DFT results

* Rb2TaF7 (space group Pmmn): r2SCAN meta-GGA energy of formation -3.46 eV per atom